crystal  space group  theory  result
Cu6InGa  P-6m2  HSE06  D(E) averaged from about 0.2 eV below to about 0.2 eV above EF 0.248 states/eV per atom
rhombohedral HgMg4SSe4  R3m  PBEsol  calculated direct band gap 0.785 eV